Computed values

cubic Sc2O3 [Ia-3], F on O's site next to interstitial H, charge 0, atom: Sc with 1 H at 1.97 Å, 5 O at 2.05 to 2.20 Å and 1 F at 2.47 Å, 2.0 Å from the defect by r²SCAN ΔSCF (remark: such values missed their lab check, which had only other elements) → Sc 2p binding energy shift with respect to the corresponding site in the pristine bulk -0.27 eV, Sc 2p core-level shift with respect to the site-averaged pristine bulk value -0.30 eV, initial-state Sc 2p binding-energy shift with respect to the corresponding site in the pristine crystal -0.06 eV, final-state relaxation contribution to the Sc 2p BE shift from the perfect-lattice value at the same site -0.21 eV